DFT results

(110)-oriented tetragonal ZrVAg surface in #129, film thickness 8.6 Å by r2SCAN meta-GGA -> surface energy 1.74 J/m²
(010)-oriented orthorhombic AuCu₄ surface in #71, film thickness 7.1 Å by r2SCAN meta-GGA -> work function 4.48 eV